First-principles data

| compound | symmetry | functional | result |
|---|---|---|---|
| monoclinic Ba₂Pd₂In | C2/c, No. 15 | r2SCAN | mean Bader basin volume V_Bader of Ba 28.2 Å3; mean Bader basin volume V_Bader of Pd 27.6 Å3; mean Bader basin volume V_Bader of In 29.8 Å3 |
| Rb2AgSc3F12 | R-3m | r2SCAN | mean Bader charge on rubidium atoms 0.94 e; mean Bader charge on silver atoms 0.80 e; mean Bader charge on scandium atoms 2.25 e; mean Bader charge on fluorine atoms -0.79 e |